Simulation summary

optB88-vdW//rev-vdW-DF2 predicts that atomic H on B-precovered Ir(211) (3.7 B/nm²) (periodic surface cell of 1.09 square nanometres) (remark: the same calculation in rev-vdW-DF2 missed its lab check on clean surfaces) has a ΔEf (vs. H2(g)) of -0.65 eV and a ΔE_ads relative to the clean surface (positive = weaker adsorption) of 0.07 eV.
optB88-vdW//rev-vdW-DF2 gives adsorbed NH2NH on Rh(211) with preadsorbed CH2CHCH2 at 2.8 per nm² (periodic surface cell of 1.07 square nanometres) (remark: the same calculation in rev-vdW-DF2 missed its lab check on clean surfaces; the layer rearranges into a higher form than its reference, and a lower one may exist) a formation energy (reference species: NH3(g), H2(g)) of 0.81 eV and a ΔE_ads relative to the clean surface (positive = weaker adsorption) of 0.49 eV.